Formula & Symmetry & Case & Theory & Result \\
\hline
scandium trialuminide & - & open step along [11-2] on the (111) surface, L12 structure, unreconstructed, one layer high, from the vicinal (132) surface with terraces 5.8 Å wide, lowest-energy edge termination in PBEsol at midway chemical potentials, whose least coordinated atom is Sc with 6 neighbours, with 0.33 more Sc atoms per period than the crystal and its terraces would have, for the Al atom with 9 neighbours within 3.46 Å & GGA-PBEsol & atomic shift from the bulk-truncated position perpendicular to the vicinal plane (positive toward the vacuum) 0.13 angstrom; mean signed deviation of bond lengths from their bulk values 0.3 % \\
cobalt disilicide & - & A step (close-packed, with a square microfacet) on the (111) surface, fluorite structure, unreconstructed, terrace ending in a whole Si-Co-Si layer, one layer high, from the vicinal (335) surface with terraces 11.9 Å wide, third lowest-energy edge termination in PBEsol at midway chemical potentials, whose least coordinated atom is Co with 4 neighbours, with 1 fewer Si atom per period than the crystal and its terraces would have, for the Co atom with 4 neighbours within 2.76 Å & GGA-PBEsol & atomic shift from the bulk-truncated position perpendicular to the vicinal plane (positive toward the vacuum) -0.18 angstrom; mean signed deviation of bond lengths from their bulk values -2.8 %; mean energy of the filled d states (EF set to zero) -1.56 eV \\
molybdenum & Im3̄m, No. 229 & kink in the step along [001] on the (110) surface, unreconstructed, from the vicinal (10 5 -1) surface with kinks 7.8 Å apart and terraces 6.6 Å wide, for the Mo atom with 12 neighbours within 3.25 Å & GGA-PBEsol & atomic shift from the bulk-truncated position perpendicular to the vicinal plane (positive toward the vacuum) 0.03 angstrom; mean signed deviation of bond lengths from their bulk values -0.5 %; mean energy of the filled d states (EF set to zero) -2.53 eV \\
TiN & Fm-3m & A step (close-packed, with a square microfacet) on the N-ended (111) surface, unreconstructed, one layer high, from the vicinal (112) surface with terraces 6.9 Å wide, second lowest-energy edge termination in PBEsol at midway chemical potentials, whose least coordinated atom is Ti with 3 neighbours, with 1.3 fewer N atoms per period than the crystal and its terraces would have, for the N atom with 3 neighbours within 2.53 Å & GGA-PBEsol & atomic shift from the bulk-truncated position perpendicular to the vicinal plane (positive toward the vacuum) -0.17 angstrom; mean signed deviation of bond lengths from their bulk values -9.0 % \\
ruthenium aluminide & Pm3̄m, No. 221 & step along [011] on the Al-ended (100) surface, unreconstructed, one layer high, from the vicinal (5 -1 1) surface with terraces 10.5 Å wide, second lowest-energy edge termination in PBEsol at midway chemical potentials, whose least coordinated atom is Al with 4 neighbours, with 1 more Al atom per period than the crystal and its terraces would have, for the Al atom with 4 neighbours within 3.09 Å & GGA-PBEsol & atomic shift from the bulk-truncated position perpendicular to the vicinal plane (positive toward the vacuum) -0.28 angstrom; mean signed deviation of bond lengths from their bulk values -5.5 % \\
NiAl & Pm-3m & step along [001] on the (110) surface, unreconstructed, one layer high, from the vicinal (430) surface with terraces 14.2 Å wide, lowest-energy edge termination in PBEsol at midway chemical potentials, whose least coordinated atom is Al with 8 neighbours, with 0.5 more Al atoms per period than the crystal and its terraces would have, mean over the Ni atoms with 10 neighbours within 2.98 Å & GGA-PBEsol & atomic shift from the bulk-truncated position perpendicular to the vicinal plane (positive toward the vacuum) -0.13 angstrom; mean signed deviation of bond lengths from their bulk values -1.8 %; mean energy of the filled d states (EF set to zero) -2.03 eV \\
nickel disilicide & - & A step (close-packed, with a square microfacet) on the (111) surface, fluorite structure, unreconstructed, terrace ending in a whole Si-Ni-Si layer, one layer high, from the vicinal (113) surface with terraces 5.5 Å wide, lowest-energy edge termination in PBEsol at midway chemical potentials, whose least coordinated atom is Si with 5 neighbours, stoichiometric, for the Ni atom with 5 neighbours within 2.80 Å & GGA-PBEsol & atomic shift from the bulk-truncated position perpendicular to the vicinal plane (positive toward the vacuum) -0.14 angstrom; mean signed deviation of bond lengths from their bulk values -2.1 %; mean energy of the filled d states (EF set to zero) -2.45 eV \\
tungsten disilicide & - & step along [1-10] on the (110) surface, C11b structure, unreconstructed, one layer high, from the vicinal (3 3 -2) surface with terraces 11.7 Å wide, lowest-energy edge termination in PBEsol at midway chemical potentials, whose least coordinated atom is Si with 5 neighbours, with 1 more Si atom per period than the crystal and its terraces would have, for the Si atom with 9 neighbours within 3.13 Å & GGA-PBEsol & atomic shift from the bulk-truncated position perpendicular to the vicinal plane (positive toward the vacuum) 0.20 angstrom; mean signed deviation of bond lengths from their bulk values 1.4 % \\